Relaxed structures from a DFT study of an SnS-type monolayer of SnTe; at +2% strain along the armchair axis with the other axis held

They can include metastable forms, forms that only their symmetry keeps from distorting, and reference structures, such as a clean host or a free molecule. Many lattices were held, and may come from another functional.

A free-standing sheet (2 Sn and 2 Te atoms), relaxed in r2SCAN+rVV10:
4
Lattice="4.6972 0 0 0 4.5005 0 0 0 18" pbc="T T F"
Te 1.279 0 7.115
Sn 2.835 2.25 8.286
Sn 4.609 0 9.714
Te 1.468 2.25 10.885

A free-standing sheet (2 Sn and 2 Te atoms), relaxed in r2SCAN:
4
Lattice="4.7832 0 0 0 4.505 0 0 0 18" pbc="T T F"
Te 1.321 0 7.119
Sn 2.873 2.253 8.304
Sn 4.708 0 9.696
Te 1.476 2.253 10.881

A free-standing sheet (2 Sn and 2 Te atoms), relaxed in PBEsol:
4
Lattice="4.5625 0 0 0 4.4732 0 0 0 18" pbc="T T F"
Te 1.184 0 7.128
Sn 2.785 2.237 8.222
Sn 4.445 0 9.778
Te 1.484 2.237 10.872

A free-standing sheet (2 Sn and 2 Te atoms), relaxed in LDA:
4
Lattice="4.5246 0 0 0 4.436 0 0 0 18" pbc="T T F"
Te 1.166 0 7.15
Sn 2.776 2.218 8.215
Sn 4.395 0 9.785
Te 1.48 2.218 10.85
